Neutral antisite I on the Cl sublattice in Li2ClI [R-3m] (28-atom cell) was studied in DFT-HSE06, where its theoretical largest Eg near the Fermi energy equals 4.563 eV and its theoretical energy gap between occupied and unoccupied states equals 4.563 eV.
Within DFT-PBE, the (001) facet of frohbergite (iron ditelluride) (9.6 Å film) (remark: doubtful) is found to have an electronic density of states near the Fermi level (within about 0.2 eV) of 0.717 states/eV per atom.
A neutral Pd vacancy in iron palladium silicide (FePdSi4) [R-3m] (24-atom cell, from the pure elements) was studied in DFT-r2SCAN, where its E_form equals 2.86 eV.
Within DFT-PBE, the (001) facet of niningerite (magnesium monosulfide) (7.8 Å film) is found to have a theoretical VBM–CBM gap of 2.81 eV.
Sb incorporated on the Si sublattice in low kalsilite (AlKSiO4) (1 in 6) was studied in WC (remark: doubtful: it includes the strain energy of another functional's geometry), where its substitutional energy equals 6.79 eV.
Within HSE06+D3(BJ), the (11-20) facet of indium gallium aluminum arsenide (InGa2Al2As5) [R3m] (8.2 Å film) is found to have a conduction band minimum below the vacuum level of 3.75 eV.
Within r²SCAN+D3(BJ), a neutral Mo vacancy in MoNbS2Se2 [P-6m2] (24-atom cell) is found to have an average outward relaxation of the first-neighbor shell around the defect of 0.004 angstrom and a largest displacement of a host atom of 0.050 angstrom.
The (010) facet of tungsten molybdenum oxide (WMoO5) [Amm2] (5.6 Å film) was studied in DFT-r2SCAN, where its theoretical VBM–CBM gap equals 0.00 eV.
Within DFT-PBEsol, the (10-10) facet of tungsten mononitride (WN) [P6_3/mmc] (9.8 Å film) is found to have an electron work function of 4.58 eV. Experiment gives WN (phase not stated) a work function of 5 eV (capacitor top electrode material).
sodium lithium hydride (NaLi3H4) [Pm-3m] was studied in DFT-PBEsol, where its highest Γ-point phonon frequency of the simulation cell equals 1139 cm⁻¹ and its E_mix (ref. NaH and LiH, both Fm-3m) equals 53.26 meV atom⁻¹.
Within DFT-PBEsol, hafnium molybdenum nitride (HfMoN2) [P-6m2] is found to have a wavenumber of the lowest-lying optical phonon at the Brillouin zone centre (negative if imaginary) of 94.10 cm⁻¹.
Within DFT-r2SCAN, Ga3AlAs4 [Cm] is found to have a theoretical VBM–CBM gap of 1.26 eV. Experiment gives Ga0.75Al0.25As (alloy, F-43m) a band gap of 1.81 eV (film, 300 K, direct, reflectivity).